Ca4MgAg5 in P4/mmm, In substituting for Mg, 1 in 4 / PBEsol / density of states N(E) averaged over approximately EF ± 0.4 eV 0.545 states/eV per atom
Sc6BiO12 in R-3 / HSEsol / density of states N(E) averaged over approximately EF ± 0.4 eV 0.425 states/eV per atom
Co7Rh2NbTa2 in P4mm, Ta_Nb^× center, 48-atom supercell / r2SCAN+rVV10 / density of states N(E) averaged over approximately EF ± 0.4 eV 0.778 states/eV per atom
PdAl in P213, Pt substituting for Pd, 1 in 16 / r2SCAN+rVV10 / density of states N(E) averaged over approximately EF ± 0.4 eV 0.256 states/eV per atom
NiZr4Ge in I422, Sn_Ge center, on 1 of 4 sublattice sites / r2SCAN+SOC / density of states N(E) averaged over approximately EF ± 0.4 eV 1.083 states/eV per atom
B6C in R-3m / LDA / density of states N(E) averaged over approximately EF ± 0.4 eV 0.169 states/eV per atom
Zn4Cu2Mg in I4/mmm, In_Mg center, on 1 of 4 sublattice sites / vdW-DF3-opt1 / density of states N(E) averaged over approximately EF ± 0.4 eV 0.299 states/eV per atom
Zn4AgCa in F-43m / HSE12s+SOC / density of states N(E) averaged over approximately EF ± 0.4 eV 0.347 states/eV per atom